Simulation summary

Q: What does DFT (PBEsol) give for AgCuIn4 in C2/m (remark: doubtful: it relaxed to a cell whose proportions differ from the given one's by over 8%)?
A: The lowest zone-center optical phonon frequency (negative if imaginary) is 22.56 cm-1.

Q: What does DFT (PBEsol) give for CoFeMn2 in Imm2?
A: The lowest zone-center optical phonon frequency (negative if imaginary) is 157.0 cm-1.

Q: What does PET-OMat-S (machine-learned potential) give for Ta12CoRh3 in Fm-3?
A: The lowest zone-center optical phonon frequency (negative if imaginary) is 80.53 cm-1.

Q: What does HSE06 hybrid DFT give for K2Na2PoSe in P4/nmm?
A: The lowest zone-center optical phonon frequency (negative if imaginary) is 30.74 cm-1.

Q: What does PET-MAD-S 1.6 (machine-learned potential) give for InAlPSb in P2221?
A: The lowest zone-center optical phonon frequency (negative if imaginary) is 47.75 cm-1.

Task: estimate the SevenNet-0 (machine-learned potential) result for Au5Co in Cmmm.
Answer: lowest zone-center optical phonon frequency (negative if imaginary) 50.72 cm-1

Task: estimate the DFT (PBEsol) result for Rh7Tl in Fm-3m.
Answer: lowest zone-center optical phonon frequency (negative if imaginary) 81.15 cm-1

Task: estimate the MACE-MPA-0 (machine-learned potential) result for AgNiRhRu3 in Amm2.
Answer: lowest zone-center optical phonon frequency (negative if imaginary) -62.21 cm-1